Simulation summary

crystal  system  theory  remark  change in oxygen K-edge X-ray absorption onset energy from that of the same atom without the defect [eV]  O K-edge NEXAFS centroid shift referenced to the same atom without the defect [eV]
amorphous gallium-zinc oxide (1:1 Ga:Zn)  O atom (neighbours Ga at 1.89 Å (which has 4 O), Ga at 1.90 Å (4 O), Ga at 1.99 Å (4 O), Zn at 2.48 Å (4 O); 2.62 Å from the defect) at an O vacancy (charge +2; the missing O was bonded to 1 Ga and 3 Zn; nearest metals Ga at 2.2 Å, Zn at 2.7 Å, Zn at 2.8 Å, Zn at 2.8 Å and Zn at 3.1 Å)  r²SCAN with half a core hole  such values missed their lab check; a learned potential made the glass; includes a lasting rearrangement of the glass  0.25  -0.20